Compound  Symmetry  System  Theory  M_tot(with vacancy) − M_tot(pristine) [Bohr magnetons]
spinel In2CdSe4  No. 227  neutral In monovacancy  r2SCAN+rVV10  0.00